DFT results

1. thallium magnesium tin sulfide Tl₂MgSnS₄ (I4̄2m): r2SCAN+rVV10 shifted to the HSE06 gap n(E ⊥ c) at 589 nm 2.85, index of refraction for c-polarized light (589 nm) 2.95
2. intermetallic Ni₁₄PtZn (Amm2): DFT-r2SCAN mean atoms-in-molecules (AIM) charge on Ni 0.02 e, mean atoms-in-molecules (AIM) charge on Pt -0.76 e, mean atoms-in-molecules (AIM) charge on Zn 0.43 e
3. RbCdSbBr6 (P312): r2SCAN+rVV10 electron occupation of the 4p subshell per rubidium atom 6.0, Rb 4p-band center vs. VBM (occupied states) -9.61 eV, electron occupation of the 4d subshell per cadmium atom 10, Cd 4d-band center vs. VBM (occupied states) -7.52 eV, electron occupation of the 5s subshell per antimony atom 2.0, Sb 5s-band center vs. VBM (occupied states) -7.35 eV
4. yttrium gallium aluminum oxide Y₄GaAlO (Cmcm): DFT-r2SCAN daylight transmittance of a 10 nm film 35 %, energy width ΔE of the hyperbolic window 0.00 eV, average interband contribution to Im(ε) in the 800–2500 nm range 32
5. C₁₆H₂₀Co₃N₁₄O₁₂ (P1̄): r2SCAN+rVV10 formation energy relative to the convex hull 257 meV/atom, cohesive energy 4.77 eV/atom, theoretical density 2.05 g/cc
6. intermetallic HfRuSn (Pnma): DFT-r2SCAN solar absorptance at zero transmittance 48 %, daylight transmittance of a 10 nm film 23 %, energy width ΔE of the hyperbolic window 0.00 eV, average interband contribution to Im(ε) in the 800–2500 nm range 28
7. calcium magnesium telluride Ca₃MgTe₄ (Cmmm): DFT-HSE06 computed smallest direct gap 2.40 eV, computed band gap including spin-orbit coupling 1.93 eV, computed direct band gap with SOC 2.10 eV
8. intermetallic Y₄Ag₂In₅ (P2/m): DFT-r2SCAN density of states at the Fermi level 0.69 per eV per atom